Zn2BaSb2 [No. 62] was studied in DFT (r2SCAN), where its volume equals 27.9 Å³/atom.
Within DFT (r2SCAN), Ir8Fe3 [No. 12] is found to have a bulk modulus of 297 GPa.
Within DFT (r2SCAN), the Al2Ba3N4 (001) surface [No. 52] is found to have an ionization potential of 1.48 eV.
strontium tungsten oxide [No. 14] was studied in DFT (r2SCAN), where its bulk modulus equals 67 GPa. As measured, SrWO4 (I41/a) has a bulk modulus of 64 GPa.
Within r²SCAN+U+rVV10, the (100) surface of Ni2GeO4 [Fd-3m] is found to have a surface energy of 1.95 J/m2.
Mn4NdSi2 [No. 136] was studied in DFT (r2SCAN), where its shear modulus equals 67 GPa and its Young's modulus equals 158 GPa.
Within DFT (r2SCAN), Al2Au2La [No. 129] is found to have a volume of 20.8 Å³/atom.
Within DFT (r2SCAN), the (210) surface of TcSi [P213] is found to have a surface energy of 2.62 J/m2.
Hf3SnO8 [I-42m] was studied in DFT (r2SCAN), where its volume equals 11.2 Å³/atom.
InAu31S16 [No. 166] was studied in B3LYP, where its calculated band gap with spin-orbit coupling equals 2.46 eV, its density equals 8.68 g/cm³ and its energy above competing phases equals 15 meV/atom.
Within DFT (r2SCAN), Mn2B3 [Cmcm] is found to have a formation energy of -0.35 eV/atom.
Within hybrid DFT (HSE06), Na3AgO2 [Ibam] is found to have a calculated band gap of 2.28 eV.
the PdCuTe4 (011) surface [No. 10] was studied in DFT (r2SCAN) (remark: perhaps lowered by a distortion), where its surface energy equals 0.28 J/m2.
Within HSE06 with spin-orbit coupling where it matters, at 300 K, Ga2Mg2SrN4 [No. 8] is found to have a density-of-states mass of the holes in HSE06 of 3.57 mₑ.
Within hybrid DFT (HSE06), Ca2Sb2O5 [No. 11] is found to have a formation energy of -2.16 eV/atom.
Ga7Ag8BO16 [No. 12] was studied in DD-r²SCANH with spin-orbit coupling, where its calculated band gap equals 2.36 eV.